DFT results

r²SCAN gives Be₂Cd₂Te₅Zn in R3m, rhombohedral (remark: without LO-TO splitting) a highest-frequency Γ mode without LO–TO splitting of 475 1/cm.
LDA predicts that PPtRu in F4̄3m, cubic (remark: without LO-TO splitting) has a highest-frequency Γ mode without LO–TO splitting of 332 1/cm.
r²SCAN predicts that Mg₂PbSb₄Si in I4̄, tetragonal (remark: without LO-TO splitting) has a highest-frequency Γ mode without LO–TO splitting of 327 1/cm.
PBEsol gives NiPt₃Ta₆ in Amm2, orthorhombic (+0.75% biaxial strain parallel to (100)) (remark: without LO-TO splitting) a highest-frequency Γ mode without LO–TO splitting of 184 1/cm.
EAM (force field) gives CoTa₂ in I4/mcm, tetragonal (-1% biaxial strain parallel to (001)) (remark: without LO-TO splitting) a highest-frequency Γ mode without LO–TO splitting of 297 1/cm.
EAM (force field) gives D03 AlCu₃ (uniaxial [001] strain of -1%) (remark: without LO-TO splitting) a highest-frequency Γ mode without LO–TO splitting of 269 1/cm.
PET-OMat-S (machine-learned potential) gives Ag2HgSnTeSe3 in Cm (remark: without LO-TO splitting) a highest-frequency Γ mode without LO–TO splitting of 203 1/cm.
rev-vdW-DF2 gives BRu in P6̄m2, hexagonal (+1.2% biaxial strain parallel to (112̄0)) (remark: without LO-TO splitting) a highest-frequency Γ mode without LO–TO splitting of 522 1/cm.
r²SCAN predicts that Pd₃Sn in Pmmn, orthorhombic (at the lattice parameters of Cu₃Sn) (remark: without LO-TO splitting) has a highest-frequency Γ mode without LO–TO splitting of 298 1/cm.
HSE06 gives Cd₂KMg₂P₃ in R3̄m, rhombohedral (remark: without LO-TO splitting) a highest-frequency Γ mode without LO–TO splitting of 382 1/cm.
HSE06 gives HgS₄Zn₃ in Cm, monoclinic (1.5 GPa) (remark: without LO-TO splitting) a highest-frequency Γ mode without LO–TO splitting of 338 1/cm.
HSE06 gives Mg₂Mn₂S₃Se in R3m, rhombohedral (remark: not the ground state; without LO-TO splitting) a highest-frequency Γ mode without LO–TO splitting of 381 1/cm.
MACE-MPA-0 (machine-learned potential) gives BNiRh₂Sc in P4/mmm, tetragonal (-1.5% biaxial strain parallel to (110)) (remark: without LO-TO splitting) a highest-frequency Γ mode without LO–TO splitting of 584 1/cm.
LDA predicts that MoPt in Pmma (-2.4% biaxial strain in the (010) plane) (remark: without LO-TO splitting) has a highest-frequency Γ mode without LO–TO splitting of 255 1/cm.
MACE-MPA-0 (machine-learned potential) gives BaFe2Se4 in I4/m (remark: not the ground state; without LO-TO splitting) a highest-frequency Γ mode without LO–TO splitting of 351 1/cm.
r²SCAN gives CuGePt₂ in Cmmm, orthorhombic (remark: without LO-TO splitting) a highest-frequency Γ mode without LO–TO splitting of 212 1/cm.
r²SCAN gives AsBi₃Ga₄ in R3m, rhombohedral (remark: without LO-TO splitting) a highest-frequency Γ mode without LO–TO splitting of 237 1/cm.
PET-MAD-S 1.6 (machine-learned potential) predicts that In₃NaP₂Te₂ in P4̄m2, tetragonal (remark: without LO-TO splitting) has a highest-frequency Γ mode without LO–TO splitting of 307 1/cm.
r²SCAN predicts that HfSi in Cmcm, orthorhombic (remark: without LO-TO splitting) has a highest-frequency Γ mode without LO–TO splitting of 418 1/cm.
r²SCAN predicts that Li₃PSe₄ in Pmn2₁, orthorhombic (remark: without LO-TO splitting) has a highest-frequency Γ mode without LO–TO splitting of 448 1/cm.
r²SCAN predicts that Cu₂GeMgTe₄ in I4̄2m, tetragonal (+4.5% biaxial strain parallel to (001), zero out-of-plane strain) (remark: without LO-TO splitting) has a highest-frequency Γ mode without LO–TO splitting of 225 1/cm.
PBEsol predicts that AlAuTa in P6₃/mmc, hexagonal (remark: without LO-TO splitting) has a highest-frequency Γ mode without LO–TO splitting of 332 1/cm.
PET-MAD-S 1.6 (machine-learned potential) gives Hf₂N₆Ti₃Zr in C2/m, monoclinic (remark: without LO-TO splitting) a highest-frequency Γ mode without LO–TO splitting of 555 1/cm.
MACE-MPA-0 (machine-learned potential) gives B₂Ga₂N₃Sb in R3m, rhombohedral (remark: without LO-TO splitting) a highest-frequency Γ mode without LO–TO splitting of 1019 1/cm.
rev-vdW-DF2 predicts that HgSe₂Sn in P6₃mc, hexagonal (remark: without LO-TO splitting) has a highest-frequency Γ mode without LO–TO splitting of 182 1/cm.
CHGNet 0.3.0 (machine-learned potential) gives C40 Si₂V (uniaxial [112̄0] strain of -2.4%) (remark: without LO-TO splitting) a highest-frequency Γ mode without LO–TO splitting of 317 1/cm.
HSEsol gives NZr₂ in P3̄m1, trigonal (remark: without LO-TO splitting) a highest-frequency Γ mode without LO–TO splitting of 527 1/cm.
PBEsol gives LuBiO3 in R-3 (remark: without LO-TO splitting) a highest-frequency Γ mode without LO–TO splitting of 549 1/cm.
PBEsol gives In₂SY₂ in R3̄m, rhombohedral (+1% biaxial strain parallel to (0001)) (remark: without LO-TO splitting) a highest-frequency Γ mode without LO–TO splitting of 324 1/cm.
PET-OMat-S (machine-learned potential) predicts that GePdTi in P6̄2m, hexagonal (uniaxial [112̄0] strain of -1%) (remark: without LO-TO splitting) has a highest-frequency Γ mode without LO–TO splitting of 249 1/cm.
r²SCAN predicts that Cd2Zn3S5 in I-4m2 (remark: without LO-TO splitting) has a highest-frequency Γ mode without LO–TO splitting of 324 1/cm.
SevenNet-0 (machine-learned potential) predicts that LaLiSTe in R-3m (-0.75% biaxial strain in the (10-10) plane) (remark: without LO-TO splitting) has a highest-frequency Γ mode without LO–TO splitting of 280 1/cm.